Calculated properties

Formula, Case, Method, WBI_min(Sb–OH), Maximum Sb–OH Wiberg bond index
[Sb(OH)3](aq), S = 0 state in trigonal-pyramidal geometry, ωB97M-V/SMD//B3LYP-D4 with no outer waters, 0.69, 0.71